## unsupported 2-cation-layer HfO2 (101) slab cleaved from the tetragonal P42/nmc phase, hkl in the 3.6 × 3.6 × 5.2 Å cell setting, 4 H2O/45 Å² adsorbed on each face
r²SCAN+rVV10 results
remark: not checked against measurements; it may have no barrier to the lower form; only metastable
change from the bulk in the spacing between cation layers 1 and 2 (counted from the surface, mean of both faces): 3.9 %